DFT results

| Formula | Space group | Method | Result |
|---|---|---|---|
| trigonal NaCrTe2 | P-3m1, No. 164 | MGGAC | reciprocal of the direction-averaged inverse hole effective mass 0.430 m_0; largest local spin magnetic moment μ_spin 3.247 μ_B |
| tetragonal Ni6CuAgAl4 | I4/mmm, No. 139 | r2SCAN | formation energy -0.40 eV atom⁻¹ |